Q: What does r²SCAN give for orthorhombic Ga$_{5}$Ir$_{6}$Zn in Immm, orthorhombic?
A: The particle elongation (Gibbs–Wulff construction) is 1.01, the flatness of the equilibrium crystal shape is 1.01, the Wulff-averaged surface energy is 1.597 J m⁻², the formation energy of a 5 nm nanoparticle is -0.270 eV/atom and the equilibrium crystal shape (ECS) sphericity Ψ is 0.91.